Computed values

| compound | space group | system | method | remark | result |
|---|---|---|---|---|---|
| monoclinic ZrO<sub>2</sub> | - | H-N pair (H<sub>i</sub>–N<sub>O</sub>), charge +1, spin 1/2, on the O site with 3 Zr at a mean 2.09 Å, about C1 symmetry, nucleus: Zr with 6 O at 2.10 to 2.22 Å, 1 N at 2.22 Å and 1 H at 2.38 Å, 2.22 Å from the atom with the most spin | DD-PBE0 on HSE06 geometries | this charge is never the stable one | atomic spin population (Voronoi partitioning) -0.003 electrons |
| reaction Rh(EtCp)(chd)* + H* → Rh(chd)* + EtCpH* on Rh(111) | - | EtCpH: 1-ethylcyclopentadiene, chd: 1,3-cyclohexadiene | optB88-vdW//rev-vdW-DF2 | the same calculation in rev-vdW-DF2 missed its lab check; the path may rise further; only an estimate, as no saddle converged | barrier height from the separately adsorbed reactants 0.71 eV |
| SiO2 on Si0.75Ge0.25(001) strained to Si | - | interstitial H (charge -1; 0.5 Å into the Si0.75Ge0.25 from the interface; nearest its centre are H at 0.0 Å, Si at 1.5 Å and H at 2.3 Å) in a stack | PBEsol on HSE06 geometries | atoms' shifts narrowly missed their lab check; one small model of the interface; the alloy is an ordered stand-in | defect-induced initial-state Si 2p core-level shift for one atom 1.5 Å from the defect center -0.65 eV; defect-induced initial-state O 1s core-level shift for one atom 2.5 Å from the defect center -0.33 eV; defect-induced initial-state Si 2p binding-energy shift averaged over 2 atoms 2.8 Å from the defect center (lower-valued of 2 site types at that distance) -0.45 eV; average initial-state Si 2p BE shift due to the defect for the 2 atoms in the higher-valued of 2 groups 2.8 Å from its center -0.29 eV; defect-induced initial-state O 1s core-level shift for one atom 2.8 Å from the defect center -0.36 eV; defect-induced initial-state Si 2p core-level shift for one atom 2.9 Å from the defect center -0.45 eV |
| added Al atom in a-GeO<sub>2</sub> | - | mean over cells' lowest sites | r2SCAN+rVV10 on r2SCAN geometries | not checked against measurements; a learned potential made the glass | transition level ε(+/3+) measured from the VBM 1.00 eV |
| amorphous Si<sub>3</sub>N<sub>4</sub> with 4.3 NH<sub>2</sub> and 4.3 NH per 100 Å² of surface | - | reaction RuO4 → RuO4* (in which the surface's Si-N bond parts), 1.16 nm² cell, gas at 10 Pa | transition-state theory on HSE06-D3(BJ)//r2SCAN+rVV10 | r2SCAN+rVV10 missed its lab check on sticking probabilities; an unconfirmed saddle; its edge-sharing tetrahedra may be unusually reactive; its electronic state is in doubt; one patch of a glass that a learned potential made; the slab has a lower form; with estimated vibrations | log10(k<sub>rev</sub>/s⁻¹) at 250 °C -12.2 |
| two-atom system of uncharged Rb and Tc in free space | - | lowest electronic state found, positive if the Tc end is positive | scalar-relativistic r2SCAN | the basis may hold a barely bound electron too tightly | electric dipole moment μ(r = 0.35 Å) -2.16 D |
| F-43m GaAs host with tin incorporated at 1.56% of the gallium lattice positions (3.4×10²⁰ cm⁻³) | - | periodic array of neutral dopants, at the undoped r2SCAN lattice, no spin-orbit coupling | r2SCAN | not checked against measurements | band velocity renormalization v/v<sub>undoped</sub> at the Fermi surface (corrected for Brillouin-zone folding) 0.97; Fermi-surface spectral weight of the unfolded band 98 %; Sn-projected weight of the band at E<sub>F</sub> 7.6 %; band weight on replaced host atom (undoped, at FS) 0.9 % |
| bare Mo(110) versus amorphous InGaZnO4 with 6.9 OH per nm² | - | initial uptake of MoO2Cl2 with no inhibitor, precursor at 10 Pa | transition-state theory on rev-vdW-DF2//r2SCAN+rVV10 (no better than guessing on published processes) | this method missed its lab check on sticking probabilities; first steps on ideal surfaces, not a film's selectivity; one patch of a glass that a learned potential made; the limits are for a further step that takes 1 s or no time; the slab has a lower form; this approach missed its lab check on selectivity; uptake on InGaZnO4 may be too high; uptake on Mo(110) may be too high | lower limit of log10 of the uptake-rate ratio Mo(110)/InGaZnO<sub>4</sub> at 400 °C 0.0; lower limit of log10 of the uptake-rate ratio Mo(110)/InGaZnO<sub>4</sub> at 550 °C 0.0; upper limit of log10 of the uptake rate on Mo(110) over that on InGaZnO<sub>4</sub> at 400 °C 3.5; upper limit of log10 of the uptake rate on Mo(110) over that on InGaZnO<sub>4</sub> at 550 °C 5.9 |
| polar orthorhombic (Pca21) ZrO<sub>2</sub> with Ga on 6.25% of the cation sites and compensating vacancies on 1.56% of the O sites | - | (001) film at +1% biaxial strain, one quasi-random Zr30Ga2O63 cell, single domain, axis 1 the long one and 3 along the polarization as counted from fluorite | PBEsol | not checked against measurements | piezoelectric modulus e<sub>33</sub> -1.54 C m⁻²; piezoelectric modulus e<sub>31</sub> -1.77 C m⁻²; piezoelectric modulus e<sub>32</sub> -1.87 C m⁻²; piezoelectric modulus e<sub>15</sub> -0.34 C m⁻²; piezoelectric modulus e<sub>24</sub> 0.94 C m⁻² |
| B2 AgZn | - | - | PBEsol + Boltzmann transport | the same calculation in r2SCAN missed its lab check | resistivity due to electron-phonon scattering at 295 K 5.23 μΩ-cm; resistivity due to electron-phonon scattering at 373 K 6.66 μΩ-cm; resistivity due to electron-phonon scattering at 673 K 12.1 μΩ-cm |
| diamond cubic Si | Fd-3m | interstitial Ge, net spin 1 μB at charge +1 and 0 μB at charge 0, in a metastable form at charge +1 | HSE06 + one-dimensional multiphonon theory | one charge is never the lowest (negative U); from an extrapolated curve; other routes probably dominate; such values missed their lab check badly, and real capture can be far faster | direct nonradiative multiphonon electron capture cross section at T = 300 K, initial charge state +1 3.6e-18 cm²; direct nonradiative multiphonon electron capture cross section at T = 150 K, initial charge state +1 5.8e-21 cm²; direct nonradiative multiphonon electron capture cross section at T = 450 K, initial charge state +1 7.1e-17 cm²; C<sub>n</sub> (300 K, direct multiphonon capture, defect charge q = +1 before capture) 7.6e-11 cm³/s; E<sub>σ</sub> for electron capture near 300 K, initial charge state q = +1 0.21 eV |
| dissociative electron ionisation of an isolated TeBr molecule (products: Te, Br⁺, 2 e⁻) | - | - | CCSD(T)//ωB97X-D3(BJ) | not checked against measurements | 0 K thermochemical threshold energy 13.80 eV |
| aqueous-phase scission of the silicon–germanium bond in Si(GeH<sub>3</sub>)<sub>2</sub>F-GeH<sub>3</sub> (a molecular model for SiGe) by HF | - | 3 further explicit waters, etchant at 1 mol/L, associative path | ωB97M-V/C-PCM//B3LYP-D4 | this method missed its lab check; the change with temperature is unreliable; ωB97M-V's barriers for Ge and SiGe are far above those from measured etch rates | log10(k<sub>Eyring</sub>/s⁻¹) per bond at 80 °C with 1 mol/L etchant -2.1 |
| Ta(CH3O)2N adsorbed on N-terminated ε-TaN(10-11) | - | - | optB88-vdW//rev-vdW-DF2 | the same calculation in rev-vdW-DF2 missed its lab check | formation energy (reference states: Ta(s), CH<sub>4</sub>(g), H<sub>2</sub>O(g), NH<sub>3</sub>(g), H<sub>2</sub>(g)) -3.40 eV |
| clean Cu(111) vs. amorphous SiO<sub>2</sub> with 4.1 OH/nm² | - | initial uptake of MoCl5 after the inhibitor (dimethylamino)trimethylsilane (100 Pa; a full layer wherever it stays), precursor at 10 Pa | transition-state theory on r2SCAN+rVV10 (no better than guessing on published processes) | this method missed its lab check on sticking probabilities; first steps on ideal surfaces, not a film's selectivity; one patch of a glass that a learned potential made; the slab has a lower form; this approach missed its lab check on selectivity | orders of magnitude by which uptake on Cu(111) is faster than on SiO<sub>2</sub> at 250 °C 16.2 |
| Ni<sub>2</sub>ZrSn | Fm-3m, no. 225 | r2SCAN structure | LAK | - | average Fermi velocity 4.32 ×10⁵ m/s |
| gas-phase dissociative electron attachment e⁻ + SnH3(SMe) → SnH2(SMe)⁻ + H | - | - | CCSD(T)//ωB97X-D3(BJ) | not checked against measurements | 0 K thermochemical threshold energy 0.81 eV |
| m-HfO<sub>2</sub>(-111) fluorinated to 18.3 F per nm² | - | reaction Hf(CH3CN)2* + 4 F* → Hf vacancy + HfF4(CH3CN)2(g) at a top Hf atom (originally bonded to already come out onto the surface, 6.3 Å from its site, and has 6 F), in a rebuilt form of the surface, 1.31 nm² cell | rev-vdW-DF2//r2SCAN+rVV10 | not checked against measurements; the surface has many rebuilt forms, and lower ones may exist; the surface is metastable, as it has a lower form | etch product desorption energy 3.56 eV |
| Ce-substituted Pca2₁ HfO<sub>2</sub>, 6.25% of cation sites | - | clamped to the polar phase's (001) plane at -1% biaxial strain, in its own lowest orientation, one quasi-random Hf30Ce2O64 cell | r2SCAN+rVV10 | - | average volume per cation 33.16 Å^3; mean polar off-site displacement of the anion sublattice from fluorite 0.286 angstrom; average in-plane normal stress, (σ<sub>1</sub> + σ<sub>2</sub>)/2, tension positive -4.9 GPa |
| amorphous Ga-Zn oxide (Ga:Zn = 1:5) | - | Zn atom (bonded to 4 O at 1.91 to 2.05 Å) (the lower in coupling of 2 such), defect-free, quenched sample 2 | r2SCAN with semicore states | such values missed their lab check; a learned potential made the glass | nuclear quadrupole coupling constant C_Q of ⁶⁷Zn -20.3 MHz |
| the gas-phase ion-pair formation e⁻ + GeH3(NiPr2) → GeH2(NiPr2)⁺ + H⁻ + e⁻ | - | - | PBE0-D3(BJ)//ωB97X-D3(BJ) | not checked against measurements | 0 K thermochemical threshold energy 8.79 eV |
| MgGa<sub>2</sub> | Pbam, no. 55 | r2SCAN structure, axes c < a < b | PBEsol | - | (ρ₀λ)_a, constant mean free path 17.7 ×10⁻¹⁶ Ω m²; ρλ along the b axis at constant λ 28.0 ×10⁻¹⁶ Ω m²; resistivity–mean free path product for transport along c, constant-λ approximation 11.3 ×10⁻¹⁶ Ω m²; ratio λ/⟨σ⟩ of mean free path to direction-averaged conductivity (constant λ) 16.6 ×10⁻¹⁶ Ω m² |
| TiN(001)/amorphous SiO<sub>2</sub>/TiN(001) with an excess of 1.7 O atoms nm⁻² | - | N atom (bonded to 5 Ti at 2.10 to 2.20 Å; in the electrode's outer plane) in a stack | PBEsol ΔSCF on r2SCAN geometries | atoms' shifts narrowly missed their lab check; one small model of the interface | N 1s core-level binding energy referenced to E<sub>F</sub> and calibrated against one experimental peak 396.83 eV; N 1s binding energy shift relative to the average peak position in the electrode interior -0.61 eV; ΔE<sub>B</sub>(N 1s, initial state) relative to the electrode interior mean -0.47 eV; final-state (screening) contribution to the N 1s binding-energy shift, referenced to the electrode-interior average -0.14 eV |
| MoBr<sub>4</sub>* + H* -> MoBr<sub>3</sub>* + HBr* step on the Si-terminated tetragonal MoSi<sub>2</sub>(112) slab | - | - | harmonic transition-state theory on r2SCAN+rVV10//rev-vdW-DF2 | the same calculation in rev-vdW-DF2 missed its lab check on barriers; only an estimate, as no saddle converged; further bonds break past the saddle | log10(k<sub>f</sub>/s⁻¹) at 200 °C, per site at unit coverages -5.2; log10(k<sub>f</sub>/s⁻¹) at 300 °C, per site at unit coverages -2.0; log10(k<sub>f</sub>/s⁻¹) at 400 °C, per site at unit coverages 0.2; base-10 logarithm of the per-site reverse rate constant in s⁻¹ at 300 °C and unit coverages -3.8 |
| 4H-SiC | P6<sub>3</sub>mc, no. 186 | vacancy-Si pair (V<sub>C</sub>–Si<sub>C</sub>), 4H polytype, charge 0, C1 symmetry, local vibrational mode: the 2nd highest of 2, in a phonon gap | RPBE at r2SCAN's lattice | its lab check passed, but had no case like this | ω<sub>harm</sub> 641 cm⁻¹ |
| reaction SiCl2N(CH3)2* → N(CH3)2* + SiCl2* on Si/Ti-terminated C54-TiSi2(131) (axes a < b < c) | - | - | harmonic transition-state theory on r2SCAN+rVV10//rev-vdW-DF2 | the same calculation in rev-vdW-DF2 missed its lab check on barriers | log10(k<sub>1</sub>/s⁻¹), forward step, T = 200 °C 2.7; log10(k<sub>1</sub>/s⁻¹), forward step, T = 300 °C 4.6; log10(k<sub>1</sub>/s⁻¹), forward step, T = 400 °C 5.9; base-10 logarithm of the per-site reverse rate constant in s⁻¹ at 300 °C and unit coverages -2.4 |
| InP | - | O in an interstitial position (O<sub>i</sub>), neutral | r2SCAN + T-matrix and Boltzmann transport | this method missed its lab check; rough, as an atom is too loosely held to be harmonic | defect density threshold for 10% suppression of κ<sub>ph</sub> at T = 300 K 2.9e+18 per cm³; defect density threshold for 50% suppression of κ<sub>ph</sub> at T = 300 K 5e+19 per cm³ |
| amorphous form of InGaZnO<sub>4</sub> | - | O atom (bonded to 2 In and 2 Ga; to 1 In and 2 Ga without the defect; 3.23 Å from the defect) at an O vacancy (charge 0; the missing O was bonded to 1 In, 1 Ga and 2 Zn; nearest metals In at 1.7 Å, Ga at 1.7 Å, Zn at 2.4 Å, Zn at 2.8 Å and In at 3.6 Å) | HSE06 on r2SCAN geometries | such values missed their lab check; a learned potential made the glass | C_Q(¹⁷O) 4.03 MHz |
| bixbyite In<sub>2</sub>O<sub>3</sub> | Ia-3, no. 206 | In-site Cr (Cr<sub>In</sub>), charge 0, spin 3/2, on the In site with 6 O at a mean 2.18 Å, about S6 symmetry, nucleus: In with 6 O at 2.13 to 2.24 Å, 3.81 Å from the atom with the most spin, mean of 6 alike | HSE06 | the sign means little, as η is near 1 | C<sub>Q</sub>(¹¹⁵In) 117 MHz; asymmetry parameter η 0.92 |
| bare Ge(100) in the p(2×2) buckled-dimer reconstruction | - | GeCl4 adsorbed, 1.28 nm² cell, gas at 10 Pa | transition-state theory on rev-vdW-DF2//r2SCAN+rVV10 | this method missed its lab check on desorption | lg θ<sub>eq</sub> for molecular adsorption at 250 °C, with no reactions considered -8.6 |
| interstitial H near the interface of orthorhombic Hf0.5Zr0.5O2(100) on amorphous SiO2 | - | 4.0 Å into the orthorhombic Hf0.5Zr0.5O2 from interface 2, bonded to 1 O at charge +1, bonded to 2 Hf + 1 Zr at charge -1 | r2SCAN | one site in one model; a metastable level in HSE06; the H stays a proton, with its electrons on the stack's own atoms; the same calculation in HSE06 missed its lab check | (+1/0) charge transition level above the VBM of orthorhombic Hf<sub>0.5</sub>Zr<sub>0.5</sub>O<sub>2</sub> 4.15 eV; (0/-1) charge transition level above the VBM of orthorhombic Hf<sub>0.5</sub>Zr<sub>0.5</sub>O<sub>2</sub> 2.16 eV |
| As in place of N at the 180° domain wall on (11-20) in wurtzite AlN | - | the armchair inversion boundary, charge 0, one defect per 107 Å² of wall | HSE06 on r2SCAN+rVV10 geometries | not checked against measurements | defect–domain-wall binding energy (positive = attractive) 0.033 eV; absolute energy difference between the two domains 0.000 eV |